Computed values

clean Co(0001) surface, Hf atom (bonded to 4 I, and to 3 Co of the surface) of intact adsorbed HfI4, coverage 1.19 per nm² by r²SCAN+rVV10 -> minimum Hf–I bond length 2.93 Å, longest Hf–I bond length 3.05 Å, minimum adsorbate–substrate bond length d(Hf–Co) 2.31 Å, longest Hf–Co bond length to the surface 2.75 Å, z − z(top heavy atom of the adsorbate-free surface) 2.0 Å